First-principles data

DFT (PBEsol) run on Pb4Hg4S7Se (Cm) finished: mean Hg-site bond distance (CN = 4) = 2.569 angstrom